First-principles data

Crystal, Theory, Interface energy [J/m²]
PdSn4/Ge (111) stack, r2SCAN meta-GGA, 0.46
NbN/AlN (0001) stack, r2SCAN meta-GGA, 0.58
Er3Si5/ZnO (000-1) stack, r2SCAN meta-GGA, -4.18
InP3/H-terminated diamond (100) stack, r2SCAN meta-GGA, 1.35
ScCo2/6H-SiC (0001) stack, r2SCAN meta-GGA, 1.35
Al/H-terminated diamond (100) stack, r2SCAN meta-GGA, 1.16
MoAl5/InGaP2 (001) stack, r2SCAN meta-GGA, 0.80
ScCu2Ga on AlGaSb2(001), r2SCAN meta-GGA, 0.02
Mn5Si3 on Si(111), r2SCAN meta-GGA, 0.93
MoN/3C-SiC (100) stack, r2SCAN meta-GGA, -0.87
Yb on InGaAs2(110), r2SCAN meta-GGA, -3.01